First-principles data

| compound | space group | case | method | remark | result |
|---|---|---|---|---|---|
| KVOBr3Cl | P1 | - | r2SCAN+rVV10 | - | atomic volume 25 Å³/atom |
| tetragonal Au2 Ba1 In2 | I4/mmm, tetragonal | - | r2SCAN+SOC | - | ΔHf -0.7 eV/atom |
| Sc2SnGeO7 | Cm | - | PBEsol | - | low-frequency dielectric constant 14 |
| rhombohedral I6 La1 Na2 Rb1 | R3, rhombohedral | - | r2SCAN | - | ΔHf -1.8 eV/atom |
| orthorhombic Ba2 Cd3 Ge4 Mg1 | C222, orthorhombic | +1% biaxial strain in the (001) plane | r2SCAN | - | lowest zone-centre optic mode frequency (negative when imaginary) 40.20 cm-1 |
| rhombohedral zinc tin nitride | R-3m, rhombohedral | - | DD-RSH-CAM | - | calculated bandgap energy 1.9 eV |
| monoclinic Hf1 O6 Si2 | Cm, monoclinic | - | LDA | - | mh* (harmonic average over directions) 1.764 mₑ |
| Al4NP2Sb | P-4m2 | +1.6% biaxial strain in the (110) plane, other dimensions held | r2SCAN | without LO-TO splitting | ω_max(Γ) 489 cm-1 |